Calculations on the reaction Pt(cod)* → Pt* + cod* on Si-terminated PtSi(011) (axes b < a < c) (cod: 1,5-cyclooctadiene) with rev-vdW-DF2 (remark: the saddle has no imaginary mode on a rigid slab) yield a platinum-carbon distance in the activated complex (bond being broken) of 2.61 Å, a net charge on the adsorbate at the saddle point (Bader partitioning) of -1.47 e and a ΔZPE‡ (forward) of -0.12 eV.

Calculations on the reaction Pt(MeCp)(CH3)2* → Pt(MeCp)(CH3)* + CH3* on Pt(111) with rev-vdW-DF2 yield a platinum-carbon distance in the activated complex (bond being broken) of 2.19 Å, a transition-state imaginary-mode wavenumber with immobile slab atoms, sign dropped of 259 1/cm, a net charge on the adsorbate at the saddle point (Bader partitioning) of 0.26 e and a ΔZPE‡ (forward) of -0.07 eV.